a Ti5ZnGa2(100) slab in #139 (d_slab = 6.0 Å) was studied in HISS, where its workfunction equals 4.0 eV.

Within GGA-PBEsol, a Cu8In(100) slab in #139 (d_slab = 15.5 Å) is found to have a workfunction of 4.4 eV.

Within MS0, a NiCuAl4(10-10) slab in #164 (d_slab = 9.8 Å) is found to have a workfunction of 4.1 eV.

Within HSE12s, a SrPt2Si(11-20) slab in #180 (d_slab = 10.3 Å) is found to have a workfunction of 3.7 eV.

In experiments on Bi (α-As type, R-3m), the work function is 4.3 eV. Within GGA-PBEsol, a Bi(10-10) slab in #194 (d_slab = 9.3 Å) is found to have a workfunction of 4.1 eV.

Within LDA, a Pb2RuBiO6(001) slab in #14 (d_slab = 16.6 Å) (remark: not the ground state; doubtful) is found to have a workfunction of 4.2 eV.

a Ba2Pt2Al(10-11) slab in #166 (d_slab = 15.0 Å) was studied in GGA-PBEsol (remark: doubtful: the cells may differ in a second way, such as a distortion that only some of them made, so their differences needn't come from the stated change), where its workfunction equals 3.0 eV.

Within r²SCAN+SOC, a La2Rh2Pd(101) slab in #127 (d_slab = 3.4 Å) is found to have a workfunction of 2.5 eV.

a RuPt2Ni2Al5(110) slab in #99 (d_slab = 8.5 Å) was studied in HSE, where its workfunction equals 4.9 eV.

Within r²SCAN, a (110) film of Fr3Bi (about 10 Å thick, with Na for the outermost Fr) is found to have a workfunction of 2.8 eV.

Within r²SCAN, the (010) surface of BaSi in Pnma (6.1 Å film) is found to have a workfunction of 2.6 eV.

Within r²SCAN+SOC, a Ta5W4Ru(110) slab in #123 (d_slab = 4.5 Å) is found to have a workfunction of 4.6 eV.

a Pt2PdCu3(110) slab in #123 (d_slab = 5.8 Å) was studied in LDA, where its workfunction equals 5.5 eV.

a Ti3B4(100) slab in #71 (d_slab = 7.6 Å) was studied in r²SCAN, where its workfunction equals 4.0 eV.

Within LDA, a CuInSn(110) slab in #216 (d_slab = 13.4 Å) is found to have a workfunction of 4.3 eV.

Bi substituting for Sn in a sheet of TiNiSnS3 (1 in 6) was studied in mBEEF (remark: doubtful), where its workfunction equals 4.6 eV.

an Au8InSn2(001) slab in #12 (d_slab = 6.4 Å) was studied in r²SCAN, where its workfunction equals 4.5 eV.

Within HSE, a (110) film of Sr2MgZn (about 8 Å thick, with Tl for the outermost Mg) is found to have a workfunction of 3.0 eV.

a Pd2Au2Bi(100) slab in #127 (d_slab = 7.2 Å) was studied in r²SCAN+SOC (remark: doubtful: the cells may differ in a second way, such as a distortion that only some of them made, so their differences needn't come from the stated change), where its workfunction equals 4.1 eV.

Within v2-sregTM, a MoRh2Al(110) slab in #123 (d_slab = 9.9 Å) is found to have a workfunction of 4.7 eV.

Within WC, In_Hf (site 2 of 2) in a sheet of Hf3Ti2Se10 (1/6 substitution) is found to have a workfunction of 5.7 eV.

Within rVV10+SOC, a two-dimensional structure of HoSI in #59 (1-layer slab) is found to have a workfunction of 6.2 eV.

Within HSE, a Ti3IrO(110) slab in #63 (d_slab = 11.4 Å) (remark: doubtful: the cells may differ in a second way, such as a distortion that only some of them made, so their differences needn't come from the stated change) is found to have a workfunction of 3.5 eV.

The (110) surface of MoMnIrSi in F-43m (8.4 Å film) was studied in r²SCAN+rVV10 (remark: doubtful), where its workfunction equals 4.7 eV.

a Zr2Co2Sn(100) slab in #127 (d_slab = 3.5 Å) was studied in MGGAC, where its workfunction equals 3.5 eV.

a CaNbRh2(110) slab in #123 (d_slab = 11.1 Å) was studied in HSE, where its workfunction equals 3.5 eV.

a ZrNi2Si(10-10) slab in #194 (d_slab = 6.8 Å) was studied in r²SCAN, where its workfunction equals 3.7 eV.

The (010) surface of Nb2TiVO8 in Cmmm (10.0 Å film) was studied in GGA-PBEsol (remark: doubtful: the cells may differ in a second way, such as a distortion that only some of them made, so their differences needn't come from the stated change), where its workfunction equals 4.7 eV.

a TaRu2(001) slab in #141 (d_slab = 18.0 Å) was studied in BEEF-vdW, where its workfunction equals 5.0 eV.

Within HSE, the (110) surface of Hf2RhZn in P4/mmm (4.6 Å film) is found to have a workfunction of 4.3 eV.

a Pd4AuZn5(110) slab in #123 (d_slab = 6.1 Å) was studied in optB88-vdW, where its workfunction equals 4.8 eV.

Within GGA-PBEsol, a Nb3WMo6(010) slab in #11 (d_slab = 4.5 Å) is found to have a workfunction of 4.5 eV.